DFT results

With r2SCAN+rVV10, we obtain for VCu2Bi [Pmm2] (spin polarization neglected) a ρ_calc of 9.66 g/cm³, an E_coh of 3.88 eV per atom and a D(E_F) of 0.432 per eV per atom.